First-principles data

1. tetrapotassium cadmium hexachloride in R-3c, +3% biaxial (0001) strain at constant perpendicular cell length: DFT-HSE06 calculated energy gap 5.3 eV
2. Sn2In2Ag3 in I4mm, +1% isotropic strain within the (001) plane: SCAN D(E) averaged from about 0.2 eV below to about 0.2 eV above E_F 0.301 states/eV per atom
3. Cd2Ga2O5 in R3m: PET-OMat-S (machine-learned potential) atomic volume 13 Å³ per atom
4. L12 Pt3Mn: BLYP net magnetic moment μ 1.1 μB/atom; vs observed: saturation moment per atom = 1.01 μB (Cu3Au type, 0 K, ordered state)
5. Ag2CdC2O6 in P-3: DFT-r2SCAN (remark: doubtful) hole effective mass m_h* harmonically averaged over directions 1.946 m₀
6. PtNi3Mn in I4mm: DFT-PBEsol (remark: not the ground state) density 12.08 g/cc, average nearest-neighbor distance 2.452 angstrom, lattice constant a 2.962 angstrom, cell parameter along the c axis 13.36 angstrom, mean Pt-site bond distance (CN = 14) 2.696 angstrom
7. CdS in R3m, +1.5% uniaxial strain along [1-100]: DFT (LDA) electron effective mass 0.12 m₀; vs observed: unstrained CdS (P63mc): electron mass = 0.2 m_e (0 K)
8. cubic potassium cadmium trifluoride: GW (G0W0@r2SCAN) calculated energy gap 6.4 eV